First-principles data

Sr2LaInTe4 in P2/m by r2SCAN+rVV10 => CBM effective mass 0.48 m₀
tychite (Na6Mg2(CO3)4(SO4)) by r2SCAN => CBM effective mass 0.68 m₀
Rb2Bi(ClO4)5 in P-1 by r2SCAN => CBM effective mass 40.00 m₀
Cs2Na3H5 in C2/m by r2SCAN => CBM effective mass 0.58 m₀
Li2HfTiIr2Ge2 in P-4m2 by r2SCAN => CBM effective mass 0.88 m₀
delta′-SrSiO3 by r2SCAN => CBM effective mass 0.45 m₀
Na10O3Br4 in I4/mmm by r2SCAN => CBM effective mass 0.35 m₀
Cs3Ce2ScS6 in C2/m by r2SCAN+rVV10 => CBM effective mass 0.67 m₀